Calculated properties

gallium aluminum nitride (GaAlN2) in P4/mmm, tetragonal by DFT (PBEsol) -> V/N 9 A^3/atom